Crystal, Space group, System, Method, Remark, Highest-frequency Γ mode without LO–TO splitting [cm⁻¹]
alpha-LiGaO2, R-3m, -1.5% uniaxial strain along [0001], DFT (PBEsol), without LO-TO splitting, 570